| Crystal | Space group | System | Theory | Result |
|---|---|---|---|---|
| β-gallium oxide | C2/m | Fe_Ga defect, charge -1, spin 2, on the Ga site with 6 O at a mean 2.00 Å, about Cs symmetry | r2SCAN on HSE06 geometries | summed spin population Σρ(Fe) 3.71 electrons; summed spin population Σρ(Ga) -0.01 electrons; summed spin population Σρ(O) 0.31 electrons |
| HfSiO₄ (hafnium silicate) | I4₁/amd | Fe_Hf defect, defect charge -2, total spin 2, point group approx. D2d | r2SCAN on HSE06 geometries | summed spin population Σρ(Fe) 3.73 electrons; summed spin population Σρ(Hf) 0.01 electrons; summed spin population Σρ(O) 0.25 electrons; summed spin population Σρ(Si) 0.01 electrons |
| argutite (germanium dioxide) | - | Fe_Ge defect, charge -1, spin 5/2, about D2h symmetry | hybrid DFT (HSE06) | summed spin population Σρ(Fe) 4.31 electrons; summed spin population Σρ(Ge) 0.03 electrons; summed spin population Σρ(O) 0.66 electrons |